We ran RPBE//r2SCAN+rVV10 on the removal of one surface atom as SiCl(g) on Cl-for-H exchanged 4H-SiC(0001) (12.2 per nm²) starting from one H on every top Si (0.98 nm² surface cell) (remark: not checked against measurements; a rebuilt layer, which a real surface needn't reach; an upper bound; on the hexagonally stacked one of this polytype's two terraces) and found that its E$_{removal}$ (easiest site found, any ligands from the surface) is 6.59 eV. We ran RPBE//r2SCAN+rVV10 on the removal of one surface atom as GeCl4(g) on Ge(111), with one Cl on each top Ge atom, after adsorbing 9.6 Cl per nm² (1.25 nm² cell) (remark: not checked against measurements; a rebuilt layer, which a real surface needn't reach; an upper bound) and found that its E$_{removal}$ (easiest site found, any ligands from the surface) is 0.23 eV.